Computed values

compound; symmetry; case; method; remark; result
bare tetragonal SrTiO3(001), TiO2-ended; -; ordered monolayer of the alcohol C4H10O (R-OH → RO* + H*, R = butyl, H* on a surface anion), 3.3 molecules per nm², 1 per cell; r2SCAN+rVV10 on rev-vdW-DF2 geometries; not checked against measurements; per-molecule reaction energy ΔEr (from the uncoated surface and gaseous reactant, ΔEr < 0 favorable) -1.91 eV
Si0.5Ge0.5(100)-(2×1), with one F on each dimer atom; -; "etch step (*Ge)GeF3 + H(g) → *Ge• + GeHF3(g) (H• breaking the last Ge-Ge back bond; once the site has reacted with 2 F2), 1.22 nm² cell"; RPBE//r2SCAN+rVV10; "not checked against measurements; its electronic state is in doubt; one random arrangement of the alloy"; "reaction energy from the separated reactants to the adsorbed products, before desorption -1.99 eV; ΔE_des of the gaseous product -0.25 eV"
a-GaZnO (Ga:Zn = 1:5); -; O atom (neighbours Ga at 1.82 Å (which has 4 O), Zn at 1.97 Å (4 O), Zn at 2.04 Å (4 O), Zn at 2.07 Å (4 O)), defect-free, quenched sample 5, 1 eV broadening, energy scale calibrated to ZnO's measured peak; r2SCAN with a full core hole; "not checked against measurements; a learned potential made the glass"; absorption cross-section at the only O K-edge peak 1.21 Mb
additional C atom in a-Ta2N; -; in one cell, at the highest saddle of the easiest endless path, with nearby atoms Ta 2.01, Ta 2.02, Ta 2.21, Ta 2.25, Ta 2.51 Å away, without zero-point energy; DFT (r2SCAN); "not checked against measurements; a most stable site has a host atom moved to another place, and a lower one may have been missed; for H in metallic glasses such barriers are mostly above the measured ones; a learned potential made the glass"; activation energy of the diffusion coefficient 2.75 eV
InGaZnO4; P2/m; W on In's site next to interstitial F, Ga and Zn ordered in rows, charge +1, spin 1/2, on the In site with 6 O at a mean 2.19 Å, about Cs symmetry, nucleus: O with 1 Zn at 2.05 Å, 1 W at 2.08 Å and 2 In at 2.13 to 2.19 Å, 2.08 Å from the atom with the most spin, mean of 2 alike; DD-PBE0 on HSE06 geometries; sensitive to the k-mesh; "¹⁷O Fermi contact term -1.40 MHz; anisotropic ¹⁷O hyperfine coupling constant b (A∥ = a + 2b) -3.99 MHz; e²qQ/h for ¹⁷O -0.81 MHz; spin density integrated over the atom's Voronoi cell 0.040 electrons"
SiC; F-43m, cubic; As substituting for Si at the Si-core Lomer edge dislocation, Burgers vector 1/2⟨110⟩, line along ⟨110⟩, glide plane (001), core structure: 5/7 ring, one defect per 12.3 Å of line; DFT (r2SCAN); "this method missed its lab check in Si; the crystal between the cell's cores is strongly sheared"; binding energy to the dislocation in charge state +1 (positive = attractive) 0.78 eV
the aqueous oxidation of the Ge-Ge bond of GeH2(OH)-GeH3 (a cluster model of germanium) by peracetic acid with HF; -; 3 further explicit waters, etchant at 1 mol/L, its parts already together, multistep oxidation; ωB97M-V/SMD//B3LYP-D4; "this method missed its lab check; the change with temperature is unreliable; probably too high, as this functional overestimates saddles with a long O-O bond; ωB97M-V's barriers for Ge and SiGe are far above those from measured etch rates"; "free energy of activation ΔG_act (80 °C, max. rise from reactants or any prior minimum) 119.6 kJ mol⁻¹; log10 of the pseudo-first-order Eyring rate constant per bond in s⁻¹ at 80 °C and 1 mol/L preassociated etchant -4.8"
a-InGaZnO (In:Ga:Zn = 3:1:1); -; "O atom (of a hydroxyl; neighbours Ga at 1.99 Å (which has 6 O), In at 2.21 Å (5 O), In at 2.51 Å (6 O); H at 0.982 Å; 0.98 Å from the defect) at interstitial H (charge +1; as a hydroxyl; nearest metals Ga at 2.4 Å, In at 2.6 Å, In at 2.7 Å, Zn at 2.8 Å and In at 3.0 Å), 1 eV broadening, energy scale calibrated to ZnO's measured peak"; r2SCAN with a full core hole; "such values missed their lab check; a learned potential made the glass"; "O K-edge absorption onset at a cross section of 0.25 Mb 533.30 eV; center of mass of the O K-edge XAS spectrum between 528 and 548 eV 539.46 eV; photon energy of the 1st of 2 absorption maxima at the oxygen K edge 536.6 eV; O K-edge absorption peak energy (2nd of 2 peaks) 539.7 eV"